According to DFT-r2SCAN, the zirconium copper silicide Zr₅CuSi₃ (P6₃/mcm) has a density of 6.13 g/cm³, an energy above competing phases of 93 meV/atom, a cohesive energy of 5.86 eV/atom and a states at Fermi level of 0.57 per eV per atom.
According to r²SCAN+U, FeLi₂GeO₄ (I2₁2₁2₁) has a largest atomic moment of 3.33 μB, a magnetisation of 0.00 T and a lead of parallel spins over the best other order of -3 meV per magnetic atom.